Calculated properties

With r2SCAN, we obtain for Zn2Pt2LaSr in P-3m1 a CIELAB lightness L* of 78, an a* (CIELAB colour) of 4, a b* of 10 and a chroma C* of 11. Calculations on Pd4Ce2LaSi4 in Immm with r2SCAN yield a DOS at EF of 0.72 per eV per atom. Calculations on Sr2NiNbO6 in C2/m with r²SCAN+U yield an average Bader volume of Sr of 15.6 Å^3, an average Bader volume of Ni of 7.5 Å^3, an average Bader volume of Nb of 8.6 Å^3 and an average Bader volume of O of 12.3 Å^3. Calculations on GeHSe in Immm with r²SCAN+rVV10 shifted to the HSE06 gap yield a long-wavelength refractive index of 4.10, a high-frequency dielectric constant of 16.8, a real part of the complex refractive index at 589 nm of 7.89, a birefringence Δn at long wavelengths of 2.150, an optical anisotropy Δn (589 nm) of 6.575 and an absorption threshold for vertical transitions at α = 1 μm⁻¹ of 1.35 eV. Calculations on InRbCs2F6 in Fm-3m with r2SCAN yield an average electron effective mass of 0.52 m_0. Calculations on CePb2Rb3S6 in C2/m with r²SCAN+rVV10 yield a wavelength of the dip in R(λ) of 510 nm and a reflectance at the dip of 15 %. With r2SCAN, we obtain for In2Mg6La in P4/mmm a ρλ figure of merit along the worst transport axis of 19.4 ×10⁻¹⁶ Ω m². With r2SCAN, we obtain for Zn2NiNb in P4/mmm an intraband plasma frequency of 5.54 eV, a √⟨v_F²⟩ of 5.64 ×10⁵ m/s, a ρ0 × λ of 9.63 ×10⁻¹⁶ Ω m², a lowest plasma frequency ωp of 5.14 eV, an ωp,max of 5.73 eV and an electrical resistivity times electron mean free path (ρ·λ) for transport along the best axis of 8.70 ×10⁻¹⁶ Ω m². Calculations on Mg3Rb4Br10 in I4/mmm with r²SCAN+rVV10 yield an electron effective mass in the ab plane of 0.33 m_0 and an electron effective mass along the c axis of 1.6 m_0. With r2SCAN, we obtain for CuBa2LiP2 in P-6m2 a calculated minimum direct band gap of 0.86 eV. With r2SCAN, we obtain for Pt4Ru2Ni3 in C2/m a DOS at EF of 1.11 per eV per atom. Calculations on MoY3O7 in C2221 with r²SCAN+U shifted to the HSE06 gap yield a calculated absorption edge offset above Eg of 0.60 eV, an absorption threshold for vertical transitions at α = 10 μm⁻¹ of 3.57 eV, an optical absorption coefficient for vertical transitions at a wavelength of 589 nm of 3.3 per μm and a η_max of an ideal 0.5 μm thick solar cell (direct transitions only) of 11.1 %. With r²SCAN shifted to the HSE06 gap+SOC, we obtain for Ca2Rb3I2Cl5 in I4/mmm a long-wavelength refractive index of 1.70, a high-frequency dielectric constant of 2.89, a real part of the complex refractive index at 589 nm of 1.73, a birefringence Δn at long wavelengths of 0.022, an optical anisotropy Δn (589 nm) of 0.026 and a V-number of 33. With r²SCAN+rVV10, we obtain for ScLaTe3 in Pnma a calculated minimum direct band gap of 0.10 eV and a calculated band gap in the presence of spin-orbit coupling of 0.00 eV. Calculations on AcTcO4F2 in P1 with r2SCAN yield an average electron effective mass of 7.30 m_0. Calculations on V3MgI8 in C2/m with r²SCAN+U+rVV10 yield a me* along b of 2.0 m_0, a me* (20° from c*) of 3.4 m_0 and a me* at 20° from a of 42 m_0.